PET-OMat-S (machine-learned potential) run on AlN2Nb (space group I41/amd) finished: average volume per atom = 9.9 Å³/atom
r2SCAN run on Bi2Cs2O5 (space group P1) finished: average volume per atom = 22.8 Å³/atom